Computed values

compound; system; method; remark; result
m-ZrO2 (111) slab in vacuum (P21/c, 5 cation layers); surface peroxide formed by adding 1 O to each face of the 49 Å² cell; r2SCAN+rVV10; not checked against measurements; "mean bond length in cation layer 1 (counted from the surface, mean of both faces) 2.133 Å; mean bond length in cation layer 2 (counted from the surface, mean of both faces) 2.138 Å; mean bond length in cation layer 3 (counted from the surface, mean of both faces) 2.139 Å"
a free-standing (110) film of 8 cation layers cut from monoclinic (P21/c) Hf0.5Zr0.5O2; Hf and Zr in alternate planes, at -1.5% biaxial strain, bare; r2SCAN+rVV10; not checked against measurements; "mean bond length in cation layer 1 (counted from the face with the higher vacuum level) 2.061 Å; mean bond length in cation layer 2 (counted from the face with the higher vacuum level) 2.119 Å; mean bond length in cation layer 3 (counted from the face with the higher vacuum level) 2.118 Å; mean bond length in cation layer 4 (counted from the face with the higher vacuum level) 2.122 Å; mean bond length in cation layer 5 (counted from the face with the higher vacuum level) 2.123 Å; mean bond length in cation layer 6 (counted from the face with the higher vacuum level) 2.118 Å"